First-principles data

gaseous PMe2Ph, name: dimethyl(phenyl)phosphine
functional: B2GP-PLYP-D3(BJ)//ωB97X-D3(BJ)
remark: not checked against measurements
vertical ionization potential: 8.06 eV
first adiabatic ionization energy: 7.40 eV